LiF2H (R-3m, rhombohedral), point defect S_{F}, 1 out of 16 by r2SCAN -> net spin magnetization integrated over the cell 1 Bohr magnetons